With r²SCAN, we obtain for cesium interstitial in amorphous Al2O3 (+1 charge state, average over supercells) (remark: not checked against measurements; a learned potential made the glass; a lower path may be missing) a barrier for 10 Å migration out of its deepest site of 6.04 eV.